Simulation summary

Within RPA@r²SCAN, tetragonal Ti-W compound Ti2W (#139) is found to have a heat of formation of 0.10 eV per atom. Within LDA, monoclinic potassium lithium fluoride (K2LiF3) (#15) (remark: doubtful: it includes the strain energy of another functional's geometry) is found to have a heat of formation of -2.86 eV per atom.